Simulation summary

| Formula | Symmetry | System | Functional | Remark | Result |
|---|---|---|---|---|---|
| trigonal Ti3NbTa2C3 | P3m1 | - | DFT (r2SCAN) | - | electronic density of states near the Fermi level (within about 0.2 eV) 0.961 states/eV per atom |
| hexagonal SnLu4C2Sb | P-6m2 | - | HSEsol | - | electronic density of states near the Fermi level (within about 0.2 eV) 0.226 states/eV per atom |
| cubic Rh7Co | Fm-3m | - | HISS | not the ground state | electronic density of states near the Fermi level (within about 0.2 eV) 0.568 states/eV per atom; spin polarization near the Fermi level 12.12 %; VRH shear modulus G 150.4 GPa; E_VRH 379.5 GPa; second-order elastic constant C11 409.7 GPa; second-order elastic constant C12 192.9 GPa |
| cubic Pt3Rh | Pm-3m | - | r²SCAN+SOC | - | electronic density of states near the Fermi level (within about 0.2 eV) 1.565 states/eV per atom |
| rhombohedral ZrLaAs2 | R-3m | - | rMS-RPBEl | - | electronic density of states near the Fermi level (within about 0.2 eV) 0.432 states/eV per atom; average Fermi velocity 5.657 10⁵ m/s |
| tetragonal GaMoTi2 | P4/mmm | - | WC | - | electronic density of states near the Fermi level (within about 0.2 eV) 0.657 states/eV per atom; average Fermi velocity 3.588 10⁵ m/s |
| trigonal PtSnS2Te2 | P3m1 | - | HSE06+D3(BJ) | - | electronic density of states near the Fermi level (within about 0.2 eV) 0.191 states/eV per atom; VRH shear modulus G 17.11 GPa; E_VRH 45.70 GPa; second-order elastic constant C11 103.5 GPa; second-order elastic constant C12 61.33 GPa; second-order elastic constant C13 37.65 GPa |
| orthorhombic RuB2 | - | +0.5% isotropic strain within the (100) plane | HISS | - | electronic density of states near the Fermi level (within about 0.2 eV) 0.103 states/eV per atom; strain energy 0.972 meV atom⁻¹; ⟨σ∥⟩ (tension positive) 3.586 GPa |
| rhombohedral Al2In3P4Sb | R3m | +4.5% isotropic strain within the (0001) plane | DFT (PBEsol) | - | electronic density of states near the Fermi level (within about 0.2 eV) 0.035 states/eV per atom; strain energy 37.68 meV atom⁻¹; ⟨σ∥⟩ (tension positive) 5.118 GPa |
| tetragonal AlAgPtPd | I4/mmm | - | DFT (r2SCAN) | - | electronic density of states near the Fermi level (within about 0.2 eV) 0.259 states/eV per atom |
| monoclinic BiCdAg | C2/m | with the lattice vectors of AgZnBi | r²SCAN+SOC | - | electronic density of states near the Fermi level (within about 0.2 eV) 0.305 states/eV per atom |
| cubic PbMn3 | Fm-3m | with the lattice vectors of Mn3Ge | DFT (r2SCAN) | - | electronic density of states near the Fermi level (within about 0.2 eV) 0.583 states/eV per atom; average Fermi velocity 2.899 10⁵ m/s; spin polarization near the Fermi level 48.00 %; largest atomic spin magnetic moment 3.052 μB |
| tetragonal GaIrMg | I4mm | +1% isotropic strain within the (001) plane | DFT (PBEsol) | - | electronic density of states near the Fermi level (within about 0.2 eV) 0.446 states/eV per atom; average Fermi velocity 3.457 10⁵ m/s; strain energy 2.037 meV atom⁻¹; ⟨σ∥⟩ (tension positive) 1.961 GPa |
| SrNiCuZn | R3m | - | r²SCAN+SOC | - | electronic density of states near the Fermi level (within about 0.2 eV) 0.484 states/eV per atom |
| trigonal Sn2AlYMg | P3m1 | - | hybrid DFT (HSE06) | - | electronic density of states near the Fermi level (within about 0.2 eV) 0.138 states/eV per atom; VRH shear modulus G 32.00 GPa; E_VRH 80.90 GPa; second-order elastic constant C11 103.3 GPa; second-order elastic constant C12 41.66 GPa; second-order elastic constant C13 32.20 GPa |
| hexagonal Zn3Hf | P6_3/mmc | - | DFT (r2SCAN) | - | electronic density of states near the Fermi level (within about 0.2 eV) 0.396 states/eV per atom |
| 3R-NbSe2 | R3m | - | r²SCAN+rVV10 | - | electronic density of states near the Fermi level (within about 0.2 eV) 0.921 states/eV per atom; average Fermi velocity 2.332 10⁵ m/s |
| rhombohedral AlTi2C | R-3m | - | r²SCAN+SOC | - | electronic density of states near the Fermi level (within about 0.2 eV) 0.326 states/eV per atom; average Fermi velocity 4.527 10⁵ m/s |
| trigonal MoHfS3Te | P3m1 | pressurized to 2 GPa | DFT (r2SCAN) | - | electronic density of states near the Fermi level (within about 0.2 eV) 0.555 states/eV per atom |
| tetragonal InAuPt2 | P4/mmm | - | HISS | - | electronic density of states near the Fermi level (within about 0.2 eV) 0.152 states/eV per atom; average Fermi velocity 7.259 10⁵ m/s; VRH shear modulus G 72.47 GPa; E_VRH 193.5 GPa; second-order elastic constant C11 262.6 GPa; second-order elastic constant C12 150.8 GPa |
| orthorhombic PbSi3CGe3 | Amm2 | +1.5% isotropic strain within the (010) plane | DFT (LDA) | - | electronic density of states near the Fermi level (within about 0.2 eV) 0.277 states/eV per atom; strain energy 1.883 meV atom⁻¹; ⟨σ∥⟩ (tension positive) 1.078 GPa |
| cubic AlNi2Mg | Fm-3m | - | rSCAN | - | electronic density of states near the Fermi level (within about 0.2 eV) 0.578 states/eV per atom; average Fermi velocity 5.728 10⁵ m/s |
| tetragonal Ni2SrSi2N | I4/mmm | +3% [100] uniaxial strain | DFT (PBEsol) | - | electronic density of states near the Fermi level (within about 0.2 eV) 0.332 states/eV per atom; strain energy 4.543 meV atom⁻¹; uniaxial stress (tension positive) 3.514 GPa |
| orthorhombic B4AlSb3As2 | Imm2 | +1.5% [001] uniaxial strain | DFT (r2SCAN) | - | electronic density of states near the Fermi level (within about 0.2 eV) 0.061 states/eV per atom; strain energy 1.834 meV atom⁻¹; uniaxial stress (tension positive) 2.189 GPa |